ωB97M-V/C-PCM//B3LYP-D4 predicts that the cleavage of the W–O bond by HF in water for the WO2(OH)-OWO2OH cluster model of WO3 (no added explicit waters, c(etchant) = 1 mol dm⁻³, path starting with coordination of the new group to the metal) (remark: this method missed its lab check; the metal has fewer neighbors than in many solids, so may react far more easily than its film; the metal may hold too few waters; ωB97M-V's barriers on metals are below measured ones; forms with a further bridge, which can be much lower, were left out) has a Gibbs energy barrier at 25 °C (largest rise from the reactants or any minimum reached first) of 51.2 kJ/mol and a log10 of the Eyring rate per bond in s⁻¹ (25 °C, 1 mol/L of etchant) of 3.8.

PBEsol + non-self-consistent spin-orbit coupling on rescaled r2SCAN geometries gives a free-standing (001) nanofilm (thickness 2.95 nm) of NbAs in I41md (20-atomic-layer asymmetric slab, ordered H adsorption on the Nb-terminated top side at 8.3 × 10¹⁴ atoms/cm², 300 K, conduction along the high-conductance in-plane <100> axis) (remark: not checked against measurements; functionals differ widely on its moments) a ballistic conductance per width of 9.22 G₀/nm, a ballistic conductance per cross-sectional area of 0.245 ×10¹⁵ S/m², a ratio to the bulk's ballistic conductance per area of 5.27 and a ratio to the bulk's conductivity (at the same constant relaxation time) of 4.44.

r2SCAN gives an O atom (bonded to 3 Ga and 1 Zn; 3.02 Å from the defect) at interstitial H (charge -1; as a hydroxyl; nearest metals Ga at 2.4 Å, Zn at 2.5 Å, Zn at 2.5 Å, Ga at 2.6 Å and Ga at 2.7 Å) in Ga-Zn-O in the amorphous phase (Ga:Zn at. ratio 5:1) (remark: not checked against measurements; a learned potential made the glass; metals trap two of the electrons; includes a lasting rearrangement of the glass; without the cell's charged background, about 0.2 eV higher per unit of positive charge; with the core hole its sign may differ) an initial-state O 1s binding-energy shift (relative to its element's mean in the defect-free film) of 0.17 eV and an initial-state O 1s binding-energy shift (relative to the same atom without the defect) of 0.12 eV.

r2SCAN predicts that a Ga–O defect pair (Ga_Si–O_i) in zinc-blende SiGe (an ordered alloy, charge -1, Cs symmetry, local vibrational mode: the highest of 3, mainly a stretch of Si-O) has a share of the mode's kinetic energy (on the defect's O) of 0.76, a share of the mode's kinetic energy (on a Si 1.61 Å from the defect's O) of 0.23 and an angle of the motion from a ⟨111⟩ direction (for the defect's O) of 8 degrees.

r2SCAN gives an O atom (bonded to 1 In, 1 Ga and 1 Zn; to 2 In, 1 Ga and 1 Zn without the defect; 3.46 Å from the defect) at an O vacancy (charge +2; the missing O was bonded to 3 In and 1 Ga; nearest metals In at 2.4 Å, In at 2.4 Å, In at 2.5 Å, Ga at 2.6 Å and Ga at 2.6 Å) in amorphous indium gallium zinc oxide with an atomic ratio of In:Ga:Zn = 2:3:1 (remark: not checked against measurements; a learned potential made the glass; includes a lasting rearrangement of the glass; without the cell's charged background, about 0.2 eV higher per unit of positive charge; with the core hole its sign may differ) an initial-state O 1s binding-energy shift (relative to its element's mean in the defect-free film) of -0.07 eV and an initial-state O 1s binding-energy shift (relative to the same atom without the defect) of -0.23 eV.

optB86b-vdW gives a 6-layer stack of WS2 in AbA BcB CaC BcB CaC AbA stacking (sites lettered from the bottom, anions in capitals) (remark: not checked against measurements) a lattice constant (fixed at the lone layer's) of 3.168 Å, an electrostatic potential step (vacuum above minus below) of -172.5 mV and an out-of-plane 2D polarization (positive upward) of -1.527 pC/m.

LAK on r2SCAN geometries gives a Zn atom (bonded to 5 O; to 4 O without the defect; 3.44 Å from the defect) at an O vacancy holding one H (charge +1; as H on metal; the missing O was bonded to 3 In; nearest metals In at 1.7 Å, In at 2.0 Å, In at 3.3 Å, Zn at 3.5 Å and In at 3.6 Å) in In-Zn-O in the amorphous phase (In:Zn at. ratio 2:1) (remark: such values missed their lab check; a learned potential made the glass; includes a lasting rearrangement of the glass) a quadrupole coupling C_Q of ⁶⁷Zn of -16.9 MHz.

r2SCAN on HSE06 geometries predicts that a Pd-for-Si substitution (Pd_Si) in 4H-SiC (4H polytype, charge 0, spin 1, on the hexagonal site of Si, about Cs symmetry, nucleus: C with 4 Si at 1.87 to 1.89 Å, 4.79 Å from the atom with the most spin) (remark: the ground state is unsure; in a test radical the isotropic part was over 25% off the all-electron value) has an isotropic ¹³C hyperfine coupling a of 6.92 MHz and an axial ¹³C hyperfine coupling b (A∥ = a + 2b) of 1.32 MHz.

LDA on r2SCAN+rVV10 geometries predicts that a shorted capacitor of polar (Pca21) ZrO2 (001) between W(110) electrodes (8 cation planes thick, bcc W strained to fit the film, abrupt single-domain model, polarization counted from cubic fluorite, with 1/2 O removed and 1/2 F added for each outermost cation at its top interface, polarized away from the top interface) (remark: not checked against measurements) has a shift of the top interface's electron barrier from the stoichiometric interface's of -0.18 eV.

LC-ωPBE-D3(BJ)/SMD//B3LYP-D4 predicts that wet etching of the Si-N bond of SiF2-NH in ring cluster SiF2NH(SiH2NH) (silicon nitride model) by water (associative reaction in pure water with 3 more waters included explicitly) (remark: this method missed its lab check; the change with temperature is unreliable; ωB97M-V's Si-N barriers are far below those from measured etch rates) has a log10 of the Eyring rate per bond in s⁻¹ (80 °C, in pure water) of 7.4 and a log10 of the Eyring rate per bond in s⁻¹ (160 °C, in pure water) of 7.1.

RPBE on r2SCAN geometries predicts that Ga diffusing by the vacancy mechanism in RhAl in Pm-3m (on the Al sublattice, in a pair with one Al vacancy) (remark: the same calculation in r2SCAN missed its lab check) has an activation energy of diffusion at a fixed vacancy concentration of 1.84 eV.

r2SCAN+rVV10 predicts that the band of the rock of CH3 bonded to C (the 2nd highest in wavenumber of 5 such; 4 modes per cell) at the reacting site after the step Si-H* + Mo(NtBu)2(NMe2)2 → Si-Mo(NtBu)2(NMe2)* + HNMe2 on Si(100)-(2×1):H with one H bonded to each Si of every dimer (supercell cross-section 1.2 nm²) (remark: the product may have lower forms) has a harmonic wavenumber (intensity-weighted mean) of 1039 cm-1 and a harmonic wavenumber with D in place of H of 827 cm-1.

LAK on r2SCAN geometries predicts that an In atom (bonded to 5 O and 1 H; to 6 O without the defect; 1.81 Å from the defect) at an O vacancy holding one H (charge -1; as H on metal; the missing O was bonded to 2 In and 2 Zn; nearest metals Zn at 2.0 Å, In at 2.0 Å, Zn at 2.2 Å, In at 2.4 Å and Zn at 3.1 Å) in amorphous indium gallium zinc oxide with an atomic ratio of In:Ga:Zn = 5:1:6 (remark: such values missed their lab check, which had only other elements; a learned potential made the glass; it may ionize in a larger cell; metals trap two of the electrons, and in HSE06 such forms are almost never as stable as charge +1) has a quadrupole coupling C_Q of ¹¹⁵In of -322 MHz.

r2SCAN gives a W-for-La substitution (W_La) in cubic La2O3 in Ia-3 (Wyckoff position 24d, coordinated by 6 O at an average distance of 2.45 Å) (remark: may be far off, from a poor partition) a Bader charge of the W atom (defect charge +3) of 3.10 e, a Bader charge of the W atom (defect charge +2) of 2.74 e, a Bader charge of the W atom (defect charge +1) of 2.13 e, a Bader charge of the W atom (defect charge 0) of 1.75 e and a Bader charge of the W atom (defect charge -1) of 1.36 e.

LAK on r2SCAN geometries predicts that an O atom (bonded to 3 Ga; 3.64 Å from the defect) (the lower in coupling of 2 such) at an O vacancy holding two H (charge +2; as one H on metal and a hydroxyl; the missing O was bonded to 3 Ga; nearest metals Ga at 1.9 Å, Ga at 2.3 Å, Ga at 2.5 Å, Ga at 2.7 Å and Ga at 2.9 Å) in a-Ga2O3 (remark: such values missed their lab check; a learned potential made the glass) has a quadrupole coupling C_Q of ¹⁷O of 4.54 MHz.

r2SCAN+rVV10 gives ZrCp(NMe2)3 adsorbed on W(110), with half a layer of O in threefold hollows (2×1) (associative (non-dissociative) adsorption at 0.88 nm⁻²) (remark: at best metastable, as a reacted form is lower in r2SCAN+rVV10) a deformation energy of the surface of 1.17 eV, a deformation energy of the adsorbate of 3.22 eV, an interaction energy of the deformed adsorbate and surface of -6.31 eV and a nonlocal dispersion term of the adsorption energy of -1.59 eV.

HSE06 (partly with r2SCAN force constants) + T-matrix and Boltzmann transport gives a Ce-for-Ga substitution (Ce_Ga) in ZnInGaO4 in R3m (modeled as ordered, 1 x 10^20 defects per cm^3 of charge +1, ignoring phonon scattering by free carriers, mean over all directions) (remark: the same calculation in r2SCAN missed its lab check on dopants that give free carriers; the defect's scattering is probably a little low; the real, disordered material conducts heat much less well) a lattice thermal conductivity at 200 K of 31.3 W/(m K), a lattice thermal conductivity at 400 K of 14.4 W/(m K) and a lattice thermal conductivity at 600 K of 9.45 W/(m K).

r2SCAN+rVV10 predicts that cobalt cluster (n = 2) on a bare GaN(10-10) substrate (lowest-energy structure found, unreacted with the surface) (remark: this method missed its lab check; the intact adatom is only metastable) has a binding energy per atom against isolated adatoms (positive if bound) of 0.44 eV and an energy to detach one atom as an isolated adatom of 0.88 eV.

r2SCAN gives a Zn atom (bonded to 4 O; 3.31 Å from the defect) at an O vacancy (charge 0; the missing O was bonded to 1 Ga and 3 Zn; nearest metals Zn at 1.4 Å, Ga at 1.6 Å, Zn at 2.4 Å, Zn at 2.6 Å and Zn at 3.3 Å) in amorphous In-Ga-Zn oxide (In:Ga:Zn = 1:3:6) (remark: not checked against measurements; a learned potential made the glass; includes a lasting rearrangement of the glass; with the core hole its sign may differ) an initial-state Zn 1s binding-energy shift (relative to its element's mean in the defect-free film) of 0.23 eV and an initial-state Zn 1s binding-energy shift (relative to the same atom without the defect) of -0.13 eV.

r2SCAN gives cleavage along the (111) plane of AlSb in F-43m (interlayer spacing 2.67 Å at the cut, Al termination on one face and Sb on the other) (remark: not checked against measurements; the clean faces are a reconstruction, which may need heat to form; may depend on the slab's thickness) a relaxed work of separation (both faces together, in the 1×1 cell) of 2.07 J/m².

r2SCAN+rVV10 gives polar orthorhombic ZrO2 (S.G. 29, Pca21), 3.12% O site vacancies, uncompensated ((111) film, ε_biaxial = 0%, Zr32O62 per cell) a mean polar displacement of the anions from their fluorite sites of 0.307 Å.

binary-encounter-Bethe (BEB) theory on G0W0 levels//ωB97X-D3(BJ) gives gaseous AlMe(SiMe3) (name: methyl(trimethylsilyl)aluminium) (remark: not checked against measurements) a total electron-impact ionization cross section at 50 eV of 20.6 Å², a total electron-impact ionization cross section at 70 eV of 20.9 Å², a total electron-impact ionization cross section at 100 eV of 19.6 Å², a total electron-impact ionization cross section at 200 eV of 14.7 Å², a total electron-impact ionization cross section at 500 eV of 8.30 Å² and a total electron-impact ionization cross section at 1000 eV of 4.95 Å².

DD-PBE0 on HSE06 geometries gives a Ca–S defect pair (Ca_Hf–S_O) in m-HfO2 (charge +1, spin 1/2, on the O site with 3 Hf at a mean 2.08 Å, about C1 symmetry, nucleus: Hf with 6 O at 2.02 to 2.20 Å and 1 S at 2.50 Å, 2.5 Å from the atom with the most spin) (remark: this charge is never the stable one) a net spin on the atom (in its Voronoi cell) of -0.001 electrons.

PBEsol ΔSCF on HSE06 geometries predicts that an added F atom (bonded to 2 Ga at 1.90 to 1.95 Å with an angle of 142°; 0.4 Å into the GaN from the interface at the Ga face (0001) of GaN) at an N vacancy with added F (charge 0; 0.4 Å into the GaN from the interface at the Ga face (0001) of GaN) in a stack of Al2O3/GaN(0001) interface (remark: atoms' shifts narrowly missed their lab check; one small model of the interface; the glass has partly ordered) has a core-level F 1s binding energy (from the valence band maximum of GaN, calibrated to one measured line) of 684.37 eV.